First-principles data

At the vdW-DF2 level, the (100) surface plane of Al1 Fe2 Zn1 in I-4m2, No. 119 (5.4 Å film) shows a density of states within about 0.2 eV of the Fermi level of 0.725 states/eV per atom and a largest spin moment on one atom of 2.553 μB.

At the r²SCAN level, the (110) surface plane of Fe3 Mn1 Ni1 in I4mm, No. 107 (3.9 Å film) shows a density of states within about 0.2 eV of the Fermi level of 0.525 states/eV per atom, a spin polarisation near the Fermi level of -42.30 % and a largest spin moment on one atom of 3.959 μB.

According to HSE06, Ir1 Si2 Y2 in P4/mbm, No. 127 has a density of states within about 0.2 eV of the Fermi level of 0.399 states/eV per atom.

At the r2SCAN+rVV10 level, the (001) surface plane of Co6 Ni1 Ti5 in Immm, No. 71 (17.8 Å film) shows a density of states within about 0.2 eV of the Fermi level of 0.788 states/eV per atom.